First-principles data

When tetragonal Ba$_2$CoAgC (P4/mmm, No. 123) is calculated with MACE-MPA-0 (machine-learned potential), the lowest q = 0 optical phonon frequency ν$_{opt}$ (minus sign if imaginary) is 24.33 1/cm.

We ran PET-OMat-S (machine-learned potential) on CoS (F-43m) and found that its frequency of the highest optical mode at Γ in the computed cell is 391.1 1/cm.

When orthorhombic InAlB$_2$Sb$_4$ (Pmm2, No. 25) is calculated with r2SCAN+SOC, the DOS within ~0.2 eV of E$_F$ is 0.038 states/eV per atom.

When rhombohedral Cd$_3$HgSb$_4$As$_4$ (R3m, No. 160) (+1.5% biaxial strain in the (0001) plane) is calculated with HSE, the cell volume per atom is 26.2 Å³/atom.

We ran r²SCAN on cubic MoNbV$_4$ (F$\bar{4}$3m, No. 216) and found that its direction-averaged Drude plasma frequency is 3.289 eV and its directionally averaged resistivity–mean free path product is 22.60 10⁻¹⁶ Ω m².

We ran GGA-PBEsol on Rb2InBiI6 (rubidium indium bismuth iodide) (R-3) (remark: doubtful) and found that its direction-averaged optical dielectric constant is 7.266 and its isotropically averaged refractive index n(λ → ∞) is 2.696.

We ran PET-MAD-S 1.6 (machine-learned potential) on orthorhombic B$_3$As$_2$Sb (Imm2, No. 44) and found that its cell volume per atom is 15.1 Å³/atom.

When HfZnIn2 (P4/mmm) is calculated with GGA-PBEsol, the compression modulus is 97 GPa.

When GaPTe2Se2 (P1) is calculated with r²SCAN, the calculated minimum vertical band gap is 1.481 eV.

We ran MACE-MPA-0 (machine-learned potential) on rhombohedral ZnMnF$_6$ (R$\bar{3}$, No. 148) (on the lattice of ZnIrF6) and found that its lowest q = 0 optical phonon frequency ν$_{opt}$ (minus sign if imaginary) is 81.70 1/cm.

When rhombohedral SrMg$_2$TeO$_6$ (R$\bar{3}$, No. 148) (at 7.5 GPa) is calculated with GGA-PBEsol, the cell volume per atom is 12.1 Å³/atom.

We ran SevenNet-0 (machine-learned potential) on rhombohedral Hg$_3$ZnS$_4$ (R3m, No. 160) and found that its elastic stiffness coefficient c$_{44}$ is 11.71 GPa, its ν$_H$ is 0.375, its v$_L$ (polycrystal) is 3.243 km s⁻¹, its polycrystalline transverse sound velocity is 1.452 km s⁻¹ and its Debye temperature Θ$_D$ from the average sound velocity is 166.2 K.

We ran r²SCAN on monoclinic Ga$_2$AlPTe$_3$ (Cm, No. 8) and found that its cell volume per atom is 27.9 Å³/atom.

When tetragonal Sc$_8$Zr$_2$ZnHg (I4/mmm, No. 139) (-1% uniaxial strain along [110]) is calculated with PET-OMAD-S (machine-learned potential), the lowest q = 0 optical phonon frequency ν$_{opt}$ (minus sign if imaginary) is 59.82 1/cm.

When monoclinic CuZr$_2$ (C2/m, No. 12) (at 7.5 GPa) is calculated with optPBE-vdW, the DOS within ~0.2 eV of E$_F$ is 0.970 states/eV per atom.

When rhombohedral Ca$_2$LaTaSe$_6$ (R$\bar{3}$, No. 148) is calculated with GAM, the compression modulus is 45 GPa.

When hexagonal ZnS (P6$_3$mc, No. 186) is calculated with HISS, the calculated minimum vertical band gap is 3.937 eV. As measured, ZnS (sphalerite, F-43m) has a band gap of 3.54 eV (298 K).

When tetragonal BeGeSb$_2$ (I$\bar{4}$2d, No. 122) is calculated with optPBE-vdW, the cell volume per atom is 26.3 Å³/atom.

We ran optB88-vdW on orthorhombic CaPdCu (Imma, No. 74) and found that its cell volume per atom is 18.2 Å³/atom.

When monoclinic KLiCu$_2$Se$_2$ (C2/m, No. 12) is calculated with HSE, the calculated E$_g$ is 1.52 eV.

When rhombohedral Li$_2$CdZnAs$_2$ (R3m, No. 160) is calculated with GGA-PBEsol, the compression modulus is 56 GPa.

We ran SevenNet-l3i5 (machine-learned potential) on intermetallic Nb2MnVPt4 (Cmmm) and found that its compression modulus is 211 GPa.

When Nowotny–Juza LiZnAs (at 1.5 GPa) is calculated with GGA-PBEsol (remark: doubtful), the static relative permittivity is 17.2. Experimentally, LiZnAs (zincblende, F-43m) at ambient pressure has a static permittivity of 10.

When hexagonal YNiP (P6$_3$/mmc, No. 194) is calculated with r²SCAN (remark: without LO-TO splitting), the highest optical phonon frequency at Γ is 357 1/cm.

When MnFeCo2Ni6 (Pm) is calculated with r²SCAN, the cell volume per atom is 11.0 Å³/atom.

We ran r²SCAN on orthorhombic HfZr$_2$Ti$_3$Nb$_3$Ga$_3$ (Cmm2, No. 35) and found that its cell volume per atom is 18.1 Å³/atom.

We ran SevenNet-l3i5 (machine-learned potential) on Ta5V (Cmmm) (+2.25% biaxial strain in the (010) plane, other dimensions held) (remark: without LO-TO splitting) and found that its highest optical phonon frequency at Γ is 194 1/cm.

When tetragonal ZrSi$_2$Ge (I4/mmm, No. 139) is calculated with r²SCAN, the DOS within ~0.2 eV of E$_F$ is 0.489 states/eV per atom, the average band velocity magnitude at E$_F$ is 6.334 10⁵ m/s, the direction-averaged Drude plasma frequency is 6.706 eV, the Drude plasma frequency for light polarized in the basal plane is 7.005 eV, the ω$_p$ ∥ c is 6.065 eV and the directionally averaged resistivity–mean free path product is 8.997 10⁻¹⁶ Ω m².

We ran EAM (force field) on B2 CoAl (Pm-3m) (+3% biaxial strain in the (111) plane) (remark: without LO-TO splitting) and found that its highest optical phonon frequency at Γ is 306 1/cm.

When tetragonal HfSiO$_4$ (I$\bar{4}$m2, No. 119) is calculated with r²SCAN, the calculated E$_g$ is 5.37 eV. In the lab, HfSiO4 (amorphous) shows a band gap of 6.0 eV.

When rhombohedral LaYO$_2$ (R$\bar{3}$m, No. 166) is calculated with PBEsol+U+SOC, the calculated E$_g$ is 0.00 eV.

We ran SOGGA on monoclinic In$_3$GaS$_4$Te$_2$ (Cm, No. 8) and found that its DOS within ~0.2 eV of E$_F$ is 0.079 states/eV per atom.